Computed values

## SnSb3 (R-3m)
r²SCAN results
volume per atom: 30.7 Å³/atom

## NaGaS2 (No. 122)
HSE results
calculated smallest valence-to-conduction band gap at the same k-point: 3.844 eV
directionally averaged hole effective mass (harmonic mean): 0.674 m0